NbN in Fm-3m, in shear on (001) along [100], other stresses relaxed
functional: DFT-r2SCAN
remark: in r2SCAN the structure is unstable, or nearly so, even before it's strained
Nb-N bond length (most elongated bond of this type) under a shear strain of 11%: 2.221 Å
Nb-N bond length (most elongated bond of this type) under a shear strain of 11.4%: 2.222 Å
Nb-N bond length (most elongated bond of this type) under a shear strain of 11.8%: 2.223 Å
Nb-N bond length (most elongated bond of this type) under a shear strain of 12.2%: 2.224 Å
Nb-N bond length (most elongated bond of this type) under a shear strain of 14%: 2.229 Å